Simulation summary

- Ti3V3Au2 [Pmm2, No. 25]: DFT (r2SCAN) states at the Fermi level per eV per atom of its element (Ti 3d) 0.76, states at the Fermi level per eV per atom of its element (V 3d) 0.88, states at the Fermi level per eV per atom of its element (Au 5d) 0.10
- ZrAu4In [Cmmm]: DFT (r2SCAN) plasma frequency 4.04 eV, rms Fermi velocity 8.12 ×10⁵ m/s, resistivity times mean free path 26.4 ×10⁻¹⁶ Ω m², lowest plasma frequency 3.43 eV, highest plasma frequency 4.42 eV, resistivity times mean free path along best axis 23.9 ×10⁻¹⁶ Ω m²